Simulation summary

When Sr2TiRuO6 (I4/m, no. 87) (P = 20 GPa) is calculated with r2SCAN meta-GGA, the density of states within about 0.2 eV of the Fermi energy is 0.192 states/eV per atom, the near-E_F spin polarization is -99.99 % and the maximum spin magnetic moment on a single atom is 1.206 Bohr magnetons.
We ran AM05 on LuO3 (Cmcm) (-1% biaxial strain in the (001) plane) and found that its density of states within about 0.2 eV of the Fermi energy is 1.082 states/eV per atom.
When VPt (P4/mmm) (+2% uniaxial strain along [001]) is calculated with r²SCAN-L, the density of states within about 0.2 eV of the Fermi energy is 0.728 states/eV per atom, the Fermi-surface average of v_F is 4.452 10⁵ m/s, the energy difference ΔE with respect to the unstrained lattice is 5.941 meV atom⁻¹ and the axial stress under uniaxial loading (tensile positive) is 6.824 GPa.
We ran WC on Cu6MgAl (Fm-3m, no. 225) and found that its density of states within about 0.2 eV of the Fermi energy is 0.300 states/eV per atom.
We ran r2SCAN meta-GGA on C54-titanium disilicide (under uniaxial strain of -1.2% in the [100] direction) and found that its density of states within about 0.2 eV of the Fermi energy is 0.346 states/eV per atom, its energy difference ΔE with respect to the unstrained lattice is 1.989 meV atom⁻¹ and its axial stress under uniaxial loading (tensile positive) is -4.030 GPa.
We ran HSE06 hybrid DFT on SrAg2PbS4 (I-42m) (-1.5% uniaxial strain along [100]) (remark: doubtful: the cells may differ in a second way, such as a distortion that only some of them made, so their differences needn't come from the stated change) and found that its density of states within about 0.2 eV of the Fermi energy is 0.319 states/eV per atom, its energy difference ΔE with respect to the unstrained lattice is -0.674 meV atom⁻¹ and its axial stress under uniaxial loading (tensile positive) is -0.947 GPa.
We ran HSE06 hybrid DFT on Ag5Mg (R32, no. 155) and found that its density of states within about 0.2 eV of the Fermi energy is 0.240 states/eV per atom.
When VTa2 (I4/mmm, no. 139) is calculated with GGA-PBEsol, the density of states within about 0.2 eV of the Fermi energy is 1.510 states/eV per atom, the Fermi-surface average of v_F is 4.047 10⁵ m/s, the unscreened plasma energy averaged over polarisation directions is 7.186 eV, the basal-plane Drude plasma energy ħω_p is 7.617 eV, the free-carrier plasma energy in the c direction is 6.237 eV and the orientationally averaged ρλ figure of merit is 4.801 10⁻¹⁶ Ω m².
We ran GGA-PBEsol on VHfCN (I-4m2, no. 119) (using the TiHfCN cell parameters) and found that its density of states within about 0.2 eV of the Fermi energy is 0.457 states/eV per atom.
When L12 Pt3Ag (Pm-3m) (-1.6% uniaxial strain along [001]) is calculated with GGA-PBEsol (remark: doubtful), the density of states within about 0.2 eV of the Fermi energy is 0.907 states/eV per atom.
When NbCo2Cu (Fm-3m, no. 225) ((001)-plane biaxial strain: -1.5%) is calculated with HSE06 hybrid DFT, the density of states within about 0.2 eV of the Fermi energy is 0.186 states/eV per atom, the Fermi-surface average of v_F is 3.954 10⁵ m/s, the energy difference ΔE with respect to the unstrained lattice is 3.574 meV atom⁻¹ and the mean in-plane stress σ_∥ (positive = tensile) is -2.670 GPa.
When Sr2RhGaN (P4/mmm, no. 123) is calculated with r²SCAN+SOC, the density of states within about 0.2 eV of the Fermi energy is 0.592 states/eV per atom.
We ran GAM on B11 TiCu ((100)-plane biaxial strain: +1.2%) and found that its density of states within about 0.2 eV of the Fermi energy is 0.647 states/eV per atom, its Fermi-surface average of v_F is 3.617 10⁵ m/s, its energy difference ΔE with respect to the unstrained lattice is 1.793 meV atom⁻¹ and its mean in-plane stress σ_∥ (positive = tensile) is 1.726 GPa.
When ScRhPd2 (P4/mmm, no. 123) is calculated with r2SCAN meta-GGA, the density of states within about 0.2 eV of the Fermi energy is 0.975 states/eV per atom and the Fermi-surface average of v_F is 3.455 10⁵ m/s.
We ran GGA-PBEsol on Y3AuAl3Ge2 (P-62m, no. 189) and found that its density of states within about 0.2 eV of the Fermi energy is 0.477 states/eV per atom, its G_Hill is 47.75 GPa, its Young's modulus E in the Hill approximation is 121.9 GPa, its stiffness matrix element C11 is 130.6 GPa, its stiffness matrix element C12 is 71.83 GPa and its stiffness matrix element C13 is 60.38 GPa.
We ran HSE06 hybrid DFT on TiNb3C2P2 (P3m1) and found that its density of states within about 0.2 eV of the Fermi energy is 0.223 states/eV per atom, its G_Hill is 163.1 GPa, its Young's modulus E in the Hill approximation is 398.5 GPa, its stiffness matrix element C11 is 407.5 GPa, its stiffness matrix element C12 is 121.1 GPa and its stiffness matrix element C13 is 166.2 GPa.
We ran AM05+SOC on VHfS4 (P-6m2, no. 187) and found that its density of states within about 0.2 eV of the Fermi energy is 0.394 states/eV per atom, its maximum spin magnetic moment on a single atom is 0.756 Bohr magnetons and its largest absolute orbital contribution to an atom's magnetic moment is 0.007 Bohr magnetons.
We ran optB88-vdW on ditungsten boride (W2B) (I4/mcm, no. 140) ((110)-plane biaxial strain: -0.75%) and found that its density of states within about 0.2 eV of the Fermi energy is 0.575 states/eV per atom.
We ran GGA-PBEsol on SrFeIrSe6 (P312, no. 149) and found that its density of states within about 0.2 eV of the Fermi energy is 0.495 states/eV per atom, its near-E_F spin polarization is -7.93 %, its G_Hill is 18.61 GPa, its Young's modulus E in the Hill approximation is 49.94 GPa, its stiffness matrix element C11 is 115.8 GPa and its stiffness matrix element C12 is 71.00 GPa.
We ran AM05 on AgLaCuGa2 (I-4m2, no. 119) and found that its density of states within about 0.2 eV of the Fermi energy is 0.554 states/eV per atom.
We ran WC on alpha-Sn (Fd-3m) and found that its density of states within about 0.2 eV of the Fermi energy is 0.067 states/eV per atom.
When Cd2SeTe (Pmmn, no. 59) is calculated with r2SCAN meta-GGA, the density of states within about 0.2 eV of the Fermi energy is 0.053 states/eV per atom.
We ran MS-PBEl on Ca2ScSe3 (Immm, no. 71) (using the Ca2LaSe3 cell parameters) and found that its density of states within about 0.2 eV of the Fermi energy is 0.526 states/eV per atom.
We ran DFT-LDA on V2AgPd5 (I4/mmm, no. 139) (remark: not the ground state) and found that its density of states within about 0.2 eV of the Fermi energy is 1.213 states/eV per atom, its near-E_F spin polarization is 93.34 % and its maximum spin magnetic moment on a single atom is 1.576 Bohr magnetons.
We ran mBEEF on Zn2Ni3As (R-3m, no. 166) (remark: doubtful: the average over energy may be far from the value at the Fermi level itself, and can even change the other way) and found that its density of states within about 0.2 eV of the Fermi energy is 0.539 states/eV per atom.
We ran r2SCAN meta-GGA on PbZn4Te3Se2 (C2/m, no. 12) and found that its density of states within about 0.2 eV of the Fermi energy is 0.095 states/eV per atom.
When V2Os (P-3m1, no. 164) is calculated with GGA-PBEsol, the density of states within about 0.2 eV of the Fermi energy is 0.576 states/eV per atom, the G_Hill is 134.1 GPa, the Young's modulus E in the Hill approximation is 347.8 GPa, the stiffness matrix element C11 is 453.5 GPa, the stiffness matrix element C12 is 194.0 GPa and the stiffness matrix element C13 is 203.8 GPa.
We ran r2SCAN meta-GGA on Au2Pd2In (C2/m, no. 12) and found that its density of states within about 0.2 eV of the Fermi energy is 0.345 states/eV per atom and its orientationally averaged ρλ figure of merit is 9.450 10⁻¹⁶ Ω m².
When Ga4PBiSb2 (Pmm2, no. 25) is calculated with rev-vdW-DF2, the density of states within about 0.2 eV of the Fermi energy is 0.040 states/eV per atom.
When LaY2TiO (P4/mmm, no. 123) is calculated with PBEsol+SOC, the density of states within about 0.2 eV of the Fermi energy is 1.276 states/eV per atom.
We ran r2SCAN meta-GGA on Sr2PtAgN (P4/mmm, no. 123) and found that its density of states within about 0.2 eV of the Fermi energy is 0.379 states/eV per atom, its basal-plane Drude plasma energy ħω_p is 3.188 eV, its orientationally averaged ρλ figure of merit is 21.29 10⁻¹⁶ Ω m², its in-plane ρ_0 × λ (⊥ c) is 31.93 10⁻¹⁶ Ω m² and its ρ_0λ along c is 12.77 10⁻¹⁶ Ω m².
We ran DFT-LDA on HfPd2 (I4/mmm, no. 139) and found that its density of states within about 0.2 eV of the Fermi energy is 0.610 states/eV per atom and its Fermi-surface average of v_F is 4.261 10⁵ m/s.